aqueous species Hf(OSiH3)2(OH)–OSiH3, starting species, no attack yet on the dash-marked bond
functional: ωB97M-V/SMD//B3LYP-D4
Wiberg bond index of the Hf–O bond to the leaving group: 0.85
IAO atomic charge at the Hf centre: 1.88 e
IAO charge on the leaving O: -0.94 e
orbital energy of the HOMO: -10.660 eV
ε_LUMO (orbital may be diffuse): 0.574 eV